First-principles data

With r²SCAN+rVV10, we obtain for AlAuS₂ (Cmme, #67) a computed minimum direct band gap with spin-orbit coupling of 2.39 eV.